Computed values

At the r2SCAN level, the (100) surface plane of orthorhombic dicobalt phosphide (terminated by Co over Co, P, P, Co, Co and Co) shows a local moment on the cobalt atoms nearest the surface of 1.37 μB.